## ZrO2 (Pca21), Gd on Zr's site, in the growth that favours it most
r2SCAN with HSE06 band edges results
formation energy with Fermi level in mid gap: -0.05 eV

## Pb$_4$Zr$_3$TiO$_{12}$ (P1, no. 1), Pb$_\text{Zr}$, 1a (0.64, 0.69, 0.88), allowed μ$_i$ giving the lowest defect ΔH$_f$
r2SCAN with HSE06 band edges results
formation energy with Fermi level in mid gap: 0.77 eV

## Li4TaNb3O12 (R3), F on O's site, site 9b at 0.01 0.38 0.47, in the growth that favours it most
r2SCAN with HSE06 band edges results
remark: further charges may be stable
formation energy with Fermi level in mid gap: -1.06 eV

## Li2HfO3 (C2/c), Nb on Hf's site, in the growth that favours it most
r2SCAN with HSE06 band edges results
formation energy with Fermi level in mid gap: -0.44 eV

## Hf$_3$O$_3$N$_2$ (Cmcm, no. 63), V$_\text{O}$, 8f (0, 0.04, 0.12), growth conditions giving the lowest defect formation energy
r2SCAN with HSE06 band edges results
remark: further charges may be stable
formation energy with Fermi level in mid gap: 1.70 eV

## Ba$_2$BN$_2$F (Pnma, no. 62), K$_\text{Ba}$, Wyckoff 4c, x = 0.18, y = 0.25, z = 0.51, in the chemical potential limit that most favors the defect
r2SCAN with HSE06 band edges results
remark: further charges may be stable
formation energy with Fermi level in mid gap: 0.87 eV

## tetragonal scheelite LuNbO$_4$, Nb$_\text{i}$, Δμ at the growth limit of lowest defect ΔH$_f$
r2SCAN with HSE06 band edges results
remark: further charges may be stable
formation energy with Fermi level in mid gap: -0.35 eV

## BaSr$_2$O$_3$ (P$\bar{3}$m1, no. 164), K$_\text{Ba}$, Δμ at the growth limit of lowest defect ΔH$_f$
r2SCAN with HSE06 band edges results
remark: further charges may be stable
formation energy with Fermi level in mid gap: -0.75 eV